Computed values

ZrHfS2Se2 (space group P21/m, monoclinic), nanosheet, 2-layer slab by PET-OMat-S+D3(BJ) (machine-learned potential) => cleavage energy 0.4 J/m2
TiPt3TeSe7 (space group Cm, monoclinic), nanosheet, 1 layer thick by r2SCAN+D3(BJ) => cleavage energy 0.4 J/m2